Relaxed structures from a DFT study of the aqueous half-reaction [WOCl(OH)2(H2O)2] + H⁺ + e⁻ ⇌ [WCl(OH)3(H2O)2]

They can include metastable forms and fragments. Learned potentials proposed many of the starting structures.

A dissolved species (1 Cl, 7 H, 5 O and 1 W atoms, triplet), relaxed in B3LYP-D4 in a continuum of water:
14
pbc="F F F"
W -0.154 0.176 -0.481
Cl -2.183 -0.502 -1.606
O -1.092 1.415 0.738
O 0.346 1.354 -1.935
O -0.628 -1.183 1.309
O 1.696 0.815 0.529
O 0.819 -1.478 -0.95
H 2.354 0.116 0.689
H -0.762 -0.706 2.145
H 1.572 1.27 1.381
H 0.314 -2.202 -1.352
H 0.043 -1.864 1.486
H -0.262 1.394 -2.692
H -2.062 1.396 0.739

A dissolved species (1 Cl, 5 H, 4 O and 1 W atoms, triplet), relaxed in B3LYP-D4 in a continuum of water:
11
pbc="F F F"
W 0.184 0.42 0.389
Cl 0.655 2.109 2.041
O -1.058 1.568 -0.547
O -0.23 -1.184 -1.062
O -0.477 -0.841 1.697
O 2.03 0.346 -0.179
H -0.473 -0.554 2.626
H 2.23 -0.308 -0.871
H -0.922 -1.817 -0.802
H -1.499 1.171 -1.318
H -0.441 -0.91 -1.972

A dissolved species (1 Cl, 7 H, 5 O and 1 W atoms, triplet), relaxed in B3LYP-D4 in a continuum of water:
14
pbc="F F F"
W -0.268 0.152 -0.53
Cl -2.366 -0.509 -1.538
O -1.102 1.436 0.718
O 0.151 1.285 -2.045
O -0.737 -1.179 1.286
O 1.641 0.754 0.386
O 0.653 -1.53 -1.006
H 2.29 0.041 0.513
H -0.775 -0.7 2.131
H 1.573 1.214 1.241
H 0.116 -2.252 -1.368
H -0.106 -1.907 1.413
H 0.999 1.757 -1.983
H -2.071 1.437 0.781

A dissolved species (1 Cl, 7 H, 5 O and 1 W atoms, triplet), relaxed in B3LYP-D4 in a continuum of water:
14
pbc="F F F"
W -0.223 -0.472 -0.444
Cl 0.653 -1.993 -2.112
O 0.256 -1.686 1.042
O -0.023 1.116 -1.602
O -1.025 0.963 1.02
O -2.041 -1.018 -0.837
O 1.92 0.206 0.043
H 0.049 -1.389 1.943
H 0.484 1.012 -2.423
H -0.793 0.818 1.954
H -0.825 1.897 0.834
H -2.726 -0.567 -0.314
H 2.226 -0.049 0.929
H 2.068 1.163 -0.033

A dissolved species (1 Cl, 7 H, 5 O and 1 W atoms, singlet), relaxed in B3LYP-D4 in a continuum of water:
14
pbc="F F F"
W -0.77 -0.37 0.283
Cl -0.191 -2.675 0.846
O -0.657 1.777 -0.031
O -2.487 -0.474 0.099
O -0.379 0.281 2.142
O -0.271 -1.002 -1.747
O 1.58 -0.053 0.099
H 1.925 0.133 -0.79
H 0.067 -0.416 -2.443
H -0.165 2.164 -0.773
H 1.932 0.65 0.67
H -0.245 -0.427 2.791
H -0.439 2.302 0.761
H 0.1 -1.889 -1.906

A dissolved species (1 Cl, 7 H, 5 O and 1 W atoms, singlet), relaxed in B3LYP-D4 in a continuum of water:
14
pbc="F F F"
W 0.862 0.362 0.192
Cl 2.289 -1.274 1.332
O -0.697 1.323 -0.977
O -0.576 -1.472 -0.243
O 1.637 1.843 0.638
O -0.339 0.149 2
O 1.611 -0.216 -1.585
H -1.628 1.277 -0.706
H -0.686 1.307 -1.952
H -0.712 -1.672 -1.184
H -1.462 -1.442 0.153
H -1.301 0.271 2.036
H -0.105 -0.527 2.661
H 1.107 0.071 -2.365

A dissolved species with 12 outer waters (1 Cl, 31 H, 17 O and 1 W atoms, triplet), relaxed in B3LYP-D4 in a continuum of water:
50
pbc="F F F"
W -0.548 -0.123 -1.802
Cl -2.642 -0.504 -2.979
O -1.331 1.289 -0.657
O 0.107 1.01 -3.259
O -1.151 -1.337 -0.027
O 1.379 0.129 -0.846
O 0.159 -1.886 -2.411
H 1.883 -0.725 -0.757
H -1.016 -0.81 0.815
H 1.426 0.599 0.034
H -0.474 -2.51 -2.799
H -0.632 -2.182 0.133
H -0.5 1.178 -3.999
H -2.303 1.235 -0.504
O -4.016 1.034 0.188
H -4.074 0.052 0.192
H -3.752 1.262 1.104
O 1.703 3.765 -0.078
H 1.75 3.481 -1.028
H 0.804 4.114 0.031
O -3.901 -1.771 0.207
H -4.04 -2.12 1.1
H -2.923 -1.72 0.106
O 0.244 -2.431 3.255
H 1.091 -2.298 3.707
H -0.06 -1.526 3.004
O 1.842 3.026 -2.706
H 1.231 2.277 -2.927
H 2.726 2.707 -2.943
O 1.542 1.532 1.412
H 1.659 2.392 0.919
H 2.365 1.389 1.904
O -1.11 3.257 1.198
H -1.071 2.549 0.501
H -0.325 3.096 1.744
O -2.8 1.684 2.642
H -3.144 2.043 3.474
H -2.267 2.407 2.224
O 0.303 -3.449 0.682
H 0.384 -3.166 1.624
H 1.153 -3.203 0.256
O 2.307 -2.383 -0.912
H 3.164 -2.643 -1.323
H 1.617 -2.409 -1.623
O -0.647 -0.029 2.254
H -1.417 0.52 2.528
H 0.068 0.604 2.024
O 4.724 -3.096 -2.063
H 5.406 -2.415 -1.949
H 5.112 -3.894 -1.67

A dissolved species with 12 outer waters (1 Cl, 31 H, 17 O and 1 W atoms, triplet), relaxed in B3LYP-D4 in a continuum of water:
50
pbc="F F F"
W -0.016 -0.301 -1.345
Cl -1.45 -0.744 -3.268
O -1.429 0.662 -0.336
O 0.795 1.259 -2.22
O -0.895 -2.02 -0.156
O 1.19 -0.006 0.458
O 1.297 -1.661 -1.864
H 1.941 -0.66 0.522
H -1.045 -1.676 0.754
H 0.622 -0.203 1.249
H 1.007 -2.463 -2.339
H -0.217 -2.735 -0.026
H 1.152 1.922 -1.581
H -2.387 0.5 -0.489
O 1.114 -3.811 0.269
H 1.082 -4.401 1.037
H 1.883 -3.208 0.414
O 4.567 -1.236 -1.597
H 4.096 -0.581 -2.171
H 5.414 -0.818 -1.379
O -0.591 -0.808 2.349
H -1.078 -0.033 2.726
H -0.276 -1.324 3.106
O -4.449 0.834 2.226
H -4.736 0.063 2.739
H -3.556 1.059 2.583
O 1.523 3.224 -0.363
H 2.262 2.928 0.189
H 0.723 3.118 0.211
O -1.906 1.455 3.105
H -1.486 2.075 2.449
H -1.774 1.851 3.98
O -4.175 0.312 -0.464
H -4.319 0.448 0.505
H -4.404 -0.615 -0.625
O 3.247 0.508 -3.263
H 2.357 0.775 -2.922
H 3.716 1.341 -3.418
O -0.821 2.813 1.044
H -1.427 3.537 0.765
H -1.078 2.017 0.488
O 3.107 -1.885 0.585
H 3.691 -1.871 1.358
H 3.682 -1.673 -0.2
O -2.538 4.844 0.225
H -2.192 5.728 0.424
H -3.392 4.81 0.684
O 0.659 -4.429 -2.432
H 0.806 -4.351 -1.464
H -0.295 -4.574 -2.525
